When Ga7AlP8 in F-43m, no. 216 is calculated with r²SCAN, the mean Bader effective charge QB of Ga is 0.91 e, the mean Bader effective charge QB of Al is 2.19 e and the mean Bader effective charge QB of P is -1.07 e.
When Ti6ZnSn in Pm-3 is calculated with r²SCAN, the mean Bader effective charge QB of Ti is 0.58 e, the mean Bader effective charge QB of Zn is -1.63 e and the mean Bader effective charge QB of Sn is -1.83 e.
We ran r²SCAN on Sr3Cu4Zn7 in C2/m, no. 12 and found that its mean Bader effective charge QB of Sr is 1.34 e, its mean Bader effective charge QB of Cu is -0.52 e and its mean Bader effective charge QB of Zn is -0.27 e.
We ran r²SCAN on La3Co4Ni2 in C2/m, no. 12 and found that its mean Bader effective charge QB of La is 1.40 e, its mean Bader effective charge QB of Co is -0.63 e and its mean Bader effective charge QB of Ni is -0.84 e.
When Na2CaGeCl6 in R3, no. 146 is calculated with r2SCAN+rVV10, the mean Bader effective charge QB of Na is 0.88 e, the mean Bader effective charge QB of Ca is 1.60 e, the mean Bader effective charge QB of Ge is 1.21 e and the mean Bader effective charge QB of Cl is -0.76 e.
We ran r2SCAN+U on Cs2UCl4F2 in P-1, no. 2 and found that its mean Bader effective charge QB of Cs is 0.90 e, its mean Bader effective charge QB of U is 2.60 e, its mean Bader effective charge QB of Cl is -0.74 e and its mean Bader effective charge QB of F is -0.72 e.
We ran r2SCAN+rVV10 on K2MgU2Te6 in C2/m, no. 12 and found that its mean Bader effective charge QB of K is 0.80 e, its mean Bader effective charge QB of Mg is 1.65 e, its mean Bader effective charge QB of U is 1.77 e and its mean Bader effective charge QB of Te is -1.13 e.
We ran r²SCAN on RhPdCuZn in F-43m, no. 216 and found that its mean Bader effective charge QB of Rh is -0.35 e, its mean Bader effective charge QB of Pd is -0.36 e, its mean Bader effective charge QB of Cu is 0.22 e and its mean Bader effective charge QB of Zn is 0.49 e.
We ran r²SCAN on Na2S4O6·2H2O in C2, no. 5 and found that its mean Bader effective charge QB of Na is 0.91 e, its mean Bader effective charge QB of H is 0.62 e, its mean Bader effective charge QB of S is 1.65 e and its mean Bader effective charge QB of O is -1.36 e.
When Cs3Cd2PuBr9 in P-3m1, no. 164 is calculated with r2SCAN+U, the mean Bader effective charge QB of Cs is 0.88 e, the mean Bader effective charge QB of Cd is 0.99 e, the mean Bader effective charge QB of Pu is 1.71 e and the mean Bader effective charge QB of Br is -0.71 e.
We ran r²SCAN on Li2TaNbSe4 in P-6m2, no. 187 and found that its mean Bader effective charge QB of Li is 0.89 e, its mean Bader effective charge QB of Ta is 1.44 e, its mean Bader effective charge QB of Nb is 1.35 e and its mean Bader effective charge QB of Se is -1.14 e.
When Rb2MnPdBr6 in Fm-3m, no. 225 is calculated with r2SCAN+U+rVV10, the mean Bader effective charge QB of Rb is 0.87 e, the mean Bader effective charge QB of Mn is 1.36 e, the mean Bader effective charge QB of Pd is 0.65 e and the mean Bader effective charge QB of Br is -0.63 e.